Computed values

OH-terminated amorphous HfO$_2$ (6.7 groups/nm²) bearing Ru(dmbd)(CO)$_2$* formed from Ru(dmbd)(CO)$_3$ by CO elimination, reaction Ru(dmbd)(CO)2* + H2 → Ru(dmbd)(CO)2(H2) (which leaves the surface), 1.19 nm² supercell / r2SCAN+rVV10 (remark: one patch of a glass that a learned potential made; the precursor's own reaction is doubtful; the reference surface relaxed to a lower form; the saddle may be that of another motion) / QTAIM charge of the reacting O atom at the transition state: -1.34 e / QTAIM charge of the reacting Ru atom at the transition state: 0.77 e
a-SiO$_2$ (4.1 OH/nm²), reaction O-H* + MoO2Br2 → O-MoO2Br* + HBr at a full inhibitor layer of (dimethylamino)trimethylsilane (bound by SiMe3(NMe2) + H* → SiC3H9* + C2H7N; 2.8 per nm²), 1.45 nm² supercell / r2SCAN+rVV10 (remark: one patch of a glass that a learned potential made; the slab has a lower form) / QTAIM charge of the reacting O atom at the transition state: -1.39 e / QTAIM charge of the reacting H atom at the transition state: 0.46 e / QTAIM charge of the reacting Mo atom at the transition state: 2.47 e / QTAIM charge of the reacting Br atom at the transition state: -0.50 e